When interstitial Al in Lu2ZrO5 in Cmcm is calculated with DFT (r2SCAN), the binding energy of a single interstitial Al atom is -3.06 eV, the voltage for inserting one aluminum atom is -1.02 V, the relaxation volume of one Al interstitial is 4.1 Å³ and the change in total magnetization of the cell upon insertion of one Al atom is 1 μB.
We ran DFT (r2SCAN) on an interstitial Al atom (Alᵢ) in Zr₇O₈N₄ in P1 (remark: may include the filling of a band) and found that its binding energy of a single interstitial Al atom is -2.82 eV and its voltage for inserting one aluminum atom is -0.94 V.